Computed values

| crystal | symmetry | functional | average bond length from Ta to its 8 closest atoms [Å] | average bond length from Nb to its 8 closest atoms [Å] |
|---|---|---|---|---|
| LiAgTaNbTe₆ | Cm | DFT (PBEsol) | 2.887 | 2.895 |